DFT results

Formula  Case  Method  Remark  net number of Rh atoms deposited per unit area per cycle at 200 °C [atoms/nm²]  net number of Rh atoms deposited per unit area per cycle at 300 °C [atoms/nm²]  net number of Rh atoms deposited per unit area per cycle at 400 °C [atoms/nm²]
thermal rhodium ALD on Rh(111) with CpRh(η4-butadiene) pulsed first and O2 second  doses: 10 Pa for 2 s then 100 Pa for 10 s, with 5 s purges  a mean-field microkinetic model on rev-vdW-DF2 (worse than guessing on published processes)  this model missed its lab check; the precursor already loosens a ligand as it lands; the model has no sink for the precursor's carbon, so any that stays limits growth; self-limited growth  2.3  2.4  2.5